Computed values

When Ca1 O3 Ti1 (space group Imma, orthorhombic) is calculated with r2SCAN shifted to the HSE06 gap, the static index of refraction (electronic only) is 2.23, the electronic part of the relative permittivity (ε_el) is 4.96, the 589 nm refractive index is 2.31, the optical birefringence (λ → ∞) is 0.016, the birefringence value (Δn) at λ = 589 nm is 0.018 and the Abbe number is 19. Experiment gives Ca1 O3 Ti1 (Pnma) an electronic permittivity of 6 (300 K). Experiment gives Ca1 O3 Ti1 (perovskite, Pnma) a refractive index of 2.38 (at 589 nm, single value). Experiment gives Ca1 O3 Ti1 (perovskite, orthorhombic, Pnma) a size of the birefringence of 0.002 (single crystal, at 589 nm).
We ran r2SCAN shifted to the HSE06 gap on Cs3KRu2O8 (space group P-3m1) and found that its static index of refraction (electronic only) is 1.85, its electronic part of the relative permittivity (ε_el) is 3.42, its 589 nm refractive index is 1.92, its optical birefringence (λ → ∞) is 0.058, its birefringence value (Δn) at λ = 589 nm is 0.061 and its direct-transition absorption onset at α = 1 × 10⁴ cm⁻¹ is 2.68 eV.
We ran r2SCAN+rVV10 shifted to the HSE06 gap on Br8 Na2 Sr3 (space group C2/m, monoclinic) and found that its static index of refraction (electronic only) is 1.69, its electronic part of the relative permittivity (ε_el) is 2.86, its 589 nm refractive index is 1.72, its optical birefringence (λ → ∞) is 0.012, its birefringence value (Δn) at λ = 589 nm is 0.013 and its Abbe number is 35.
We ran r2SCAN+rVV10 shifted to the HSE06 gap on Bi1 S4 U1 (space group P2/m, monoclinic) and found that its static index of refraction (electronic only) is 2.73, its electronic part of the relative permittivity (ε_el) is 7.44, its 589 nm refractive index is 2.97, its optical birefringence (λ → ∞) is 0.498, its birefringence value (Δn) at λ = 589 nm is 0.644 and its direct-transition absorption onset at α = 1 × 10⁴ cm⁻¹ is 2.65 eV.